{"formula": "Mn-Ni compound MnNi5", "sg": "P4/mmm", "xc": "r2SCAN", "net magnetic moment μ [μB/atom]": 0.02}
{"formula": "Yb-Au compound YbAu2", "sg": "I4/mmm", "xc": "r2SCAN", "net magnetic moment μ [μB/atom]": 0.00}
{"formula": "RbK2PuBr6", "sg": "P21/c", "xc": "r2SCAN+rVV10", "net magnetic moment μ [μB/atom]": 0.50}
{"formula": "V-Cu-Al compound VCuAl2", "sg": "P4/mmm", "xc": "r2SCAN", "net magnetic moment μ [μB/atom]": 0.00}